formula & space group & case & theory & remark & result \\
\hline
NbSi (101) & Immm, No. 71 & - & r2SCAN & - & surface energy 2.24 J m⁻² \\
SnBe$_{2}$GeP$_{4}$ (213) & I$\bar{4}$, No. 82 & - & r²SCAN+rVV10 & may be polar & surface energy 1.36 J m⁻² \\
protactinium vanadium boride PaVB4 & Pbam & - & r2SCAN & - & magnetic moment 0.00 Bohr magnetons per atom \\
MnTiGe & P$\bar{6}$2m, No. 189 & - & r2SCAN & - & shear modulus of elasticity 75 GPa; modulus of elasticity in tension 184 GPa \\
Pd$_{6}$S (011) & P2$_{1}$/c, No. 14 & - & r2SCAN & - & surface energy 1.24 J m⁻² \\
aluminate sodalite Al$_{6}$Sr$_{4}$O$_{12}$S (310) & - & - & r2SCAN & may be polar & surface energy 1.43 J m⁻² \\
W$_{2}$BaO$_{6}$ & C2/m, No. 12 & - & HSE06 & - & smallest vertical energy difference, up to 5 eV, between the electron band and the next band near the conduction band edge in HSE06 0.52 eV \\
epsilon-dititanium nitride & P4$_{2}$/mnm, No. 136 & - & r²SCAN+rVV10 & - & shear modulus of elasticity 123 GPa; modulus of elasticity in tension 312 GPa \\
RuTaO4 & I41md & - & r²SCANh & - & largest atomic magnetic moment 0.59 Bohr magnetons; magnetisation μ$_{0M}$ 0.00 T; lowest energy among non-FM spin configurations, referenced to FM -5 meV per magnetic atom \\
pyrite-type GeN$_{2}$ & - & point defect Ga$_\text{Ge}$ & the study of a defect (r²SCAN, against HSE06's band edges) & - & formation energy of the dopant with the Fermi level at midgap -0.31 eV \\
NiAs-type ScTe & P63/mmc & (10-11) surface & r2SCAN & - & workfunction 2.59 eV \\
Ga$_{8}$CuSc$_{2}$ (001) & P4/mmm, No. 123 & - & r2SCAN & - & surface energy 1.06 J m⁻² \\